{"formula": "NiNbP2", "sg": "P63/mmc", "xc": "PET-OMat-S (machine-learned potential)", "remark": "without LO-TO splitting", "top optical phonon [cm⁻¹]": 360}
{"formula": "A15 Ta3Au", "sg": "#223", "case": "substitutional Sc on the Ta site (ScTa), dopant: Sc, 16.7%", "xc": "LDA", "density of states within about 0.4 eV of the Fermi level [states/eV per atom]": 0.834}
{"formula": "cobalt", "sg": "#191", "case": "(0001) slab, d_slab = 10.4 Å", "xc": "LDA", "density of states within about 0.2 eV of the Fermi level [states/eV per atom]": 0.975, "spin polarisation near the Fermi level [%]": -58.20, "largest spin moment on one atom [μB]": 1.889}
{"formula": "Mo4Pt3Ag", "sg": "Cmm2", "case": "neutral N interstitial, 32-atom cell", "xc": "r²SCAN", "largest shift of a host atom [Å]": 0.146}
{"formula": "Ti2PdN", "sg": "#166", "case": "(11-20) slab, d_slab = 5.9 Å", "xc": "PBEsol", "surface energy [J/m²]": 2.29}
{"formula": "Hf5CoZn4", "sg": "#123", "case": "(110) slab, d_slab = 6.8 Å", "xc": "v2-sregTM", "calculated band gap [eV]": 0.00}
{"formula": "Sr3Nb4O12", "sg": "#204", "case": "neutral vacancy on the Nb sublattice (VNb), 38-atom supercell, elemental reference states", "xc": "r²SCAN", "defect formation energy [eV]": 7.35}
{"formula": "Hf2BN", "sg": "Cmcm", "case": "neutral Hf vacancy (7-fold site), 32-atom cell, from the pure elements", "xc": "PBEsol", "defect formation energy [eV]": 4.53}
{"formula": "Na2MgSnSe4", "sg": "#82", "case": "(100) slab, d_slab = 13.8 Å", "xc": "PBEsol", "ionization potential [eV]": 5.77}
{"formula": "KIrS2", "sg": "#166", "case": "(11-20) slab, d_slab = 7.4 Å", "xc": "HSEsol", "electron affinity [eV]": 2.82}
{"formula": "ordered PtS1.5Se0.5", "case": "substitutional Te on the S site (TeS) (site 1 of 3) in a sheet, dopant: Te, 16.7%", "xc": "HSE06", "calculated widest gap near the Fermi level [eV]": 1.959, "calculated gap between filled and empty levels [eV]": 1.959}
{"formula": "HfCo2Al5", "sg": "#139", "case": "(100) slab, d_slab = 9.8 Å", "xc": "HSE06", "work function [eV]": 4.45}
{"formula": "Y3Fe7Si2", "sg": "C2/m", "xc": "PBEsol", "density of states within about 0.4 eV of the Fermi level [states/eV per atom]": 0.833, "spin polarisation near the Fermi level [%]": -26.24, "largest spin moment on one atom [μB]": 1.904}
{"formula": "Zr2PtGe2", "sg": "#127", "case": "neutral vacancy on the Pt sublattice (VPt), 30-atom supercell, elemental reference states", "xc": "vdW-DF-cx", "remark": "doubtful: it includes the strain energy of another functional's geometry", "defect formation energy [eV]": 2.46}
{"formula": "ordered AlAs0.25Sb0.75", "sg": "#121", "xc": "r2SCAN+rVV10", "calculated widest gap near the Fermi level [eV]": 1.355, "calculated gap between filled and empty levels [eV]": 1.355}
{"formula": "TaNbMo2", "sg": "Cmm2", "xc": "r2SCAN+SOC", "calculated band gap [eV]": 0.00}